When the ZrCl$_3$(PH$_3$) + Cl⁺ + 2e⁻ channel in the electron ionization of gas-phase ZrCl$_4$(PH$_3$) is calculated with ωB97M-V//ωB97X-D3(BJ) (remark: not checked against measurements), the thermochemical threshold E$_{th}$(0 K) is 17.65 eV.
When the gas-phase dissociative ionization e⁻ + Zr(OtBu) → Zr + OtBu⁺ (rearranged) + 2 e⁻ is calculated with B2GP-PLYP-D3(BJ)//ωB97X-D3(BJ) (remark: not checked against measurements; spin-contaminated; an atom's spin-orbit lowering may be too small), the thermochemical threshold E$_{th}$(0 K) is 10.82 eV.
When the gas-phase dissociative electron attachment e⁻ + ZnMe(NiPr2) → ZnMe⁻ + NiPr2 is calculated with r2SCAN-D4//ωB97X-D3(BJ) (remark: not checked against measurements), the thermochemical threshold E$_{th}$(0 K) is 2.18 eV.
When the gas-phase ion-pair formation e⁻ + TaClBr4 → TaBr4⁺ + Cl⁻ + e⁻ is calculated with B2GP-PLYP-D3(BJ)//ωB97X-D3(BJ) (remark: not checked against measurements), the thermochemical threshold E$_{th}$(0 K) is 6.86 eV.